First-principles data

compound & system & method & remark & result \\
\hline
indium gallium oxide (amorphous, 1 In per 2 Ga) & O atom (bonded to 2 In and 1 Ga; 1.71 Å from the defect) at interstitial H (charge -1; as a hydroxyl; nearest metals Ga at 2.3 Å, Ga at 2.5 Å, In at 2.5 Å, Ga at 2.9 Å and In at 3.0 Å) & LAK on r2SCAN geometries & such values missed their lab check; a learned potential made the glass; metals trap two of the electrons, and in HSE06 such forms are almost never as stable as charge +1; includes a lasting rearrangement of the glass & C_Q (e²qQ/h) of ¹⁷O -3.06 MHz \\
indium zinc oxide (amorphous, 2 In per 1 Zn) & O atom (of a hydroxyl; neighbours Zn at 1.96 Å (which has 4 O), In at 2.30 Å (6 O), In at 2.30 Å (5 O); H at 0.975 Å; 0.98 Å from the defect) at interstitial H (charge +1; as a hydroxyl; nearest metals In at 2.6 Å, Zn at 2.6 Å, In at 2.7 Å, In at 2.7 Å and In at 3.0 Å) & HSE06 on r2SCAN geometries & such values missed their lab check; a learned potential made the glass; includes a lasting rearrangement of the glass & C_Q (e²qQ/h) of ¹⁷O -5.69 MHz; asymmetry parameter of the nuclear quadrupole interaction 0.23 \\
indium gallium oxide (amorphous, 1 In per 5 Ga) & O atom (bonded to 1 In and 2 Ga at 1.97 to 2.10 Å), defect-free quenched configuration #4 & HSE06 on r2SCAN geometries & such values missed their lab check; a learned potential made the glass & C_Q (e²qQ/h) of ¹⁷O 5.25 MHz \\
gallium zinc oxide (amorphous, 1 Ga per 5 Zn) & O atom (bonded to 4 Zn; 2.92 Å from the defect) at interstitial H (charge -1; as a hydroxyl; nearest metals Zn at 2.3 Å, Zn at 2.4 Å, Zn at 2.6 Å, Ga at 2.6 Å and Zn at 2.6 Å) & r2SCAN & such values missed their lab check; a learned potential made the glass; metals trap two of the electrons, and in HSE06 such forms are almost never as stable as charge +1; includes a lasting rearrangement of the glass & C_Q (e²qQ/h) of ¹⁷O -1.55 MHz; asymmetry parameter of the nuclear quadrupole interaction 0.46 \\
gallium zinc oxide (amorphous, 1 Ga per 2 Zn) & O atom (bonded to 1 Ga and 3 Zn at 1.82 to 2.11 Å), defect-free quenched configuration #3 & HSE06 on r2SCAN geometries & such values missed their lab check; a learned potential made the glass & C_Q (e²qQ/h) of ¹⁷O -2.29 MHz \\
gallium zinc oxide (amorphous, 2 Ga per 1 Zn) & O atom (bonded to 3 Ga and 1 Zn; to 2 Ga and 1 Zn without the defect; 3.43 Å from the defect) at interstitial H (charge -1; as a hydroxyl; nearest metals Ga at 2.4 Å, Ga at 2.4 Å, Ga at 2.6 Å, Ga at 2.9 Å and Ga at 3.0 Å) & LAK on r2SCAN geometries & such values missed their lab check; a learned potential made the glass; metals trap two of the electrons; includes a lasting rearrangement of the glass; the sign means little, as η is near 1 & C_Q (e²qQ/h) of ¹⁷O -3.13 MHz \\
amorphous In-Ga-Zn oxide (In:Ga:Zn = 2:3:1) & O atom (bonded to 2 Ga and 2 Zn; 3.90 Å from the defect) at interstitial H (charge -1; as H on metal; nearest metals In at 1.8 Å, Zn at 1.9 Å, Ga at 2.3 Å, In at 2.6 Å and In at 3.5 Å) & r2SCAN & such values missed their lab check; a learned potential made the glass; usually not the lowest form at this charge; includes a lasting rearrangement of the glass & C_Q (e²qQ/h) of ¹⁷O 3.39 MHz; asymmetry parameter of the nuclear quadrupole interaction 0.65 \\
indium gallium oxide (amorphous, 3 In per 1 Ga) & O atom (bonded to 3 In; to 4 In without the defect; 3.24 Å from the defect) at an O vacancy with one H 3.6 Å away (charge -1; as H on metal; the missing O was bonded to 3 In and 1 Ga; the metals nearest to the vacant site are Ga at 1.3 Å, In at 1.7 Å, In at 2.6 Å, In at 2.6 Å and In at 3.7 Å) & LAK on r2SCAN geometries & such values missed their lab check; a learned potential made the glass; metals trap two of the electrons, and in HSE06 such forms are almost never as stable as charge +1 & C_Q (e²qQ/h) of ¹⁷O 5.03 MHz \\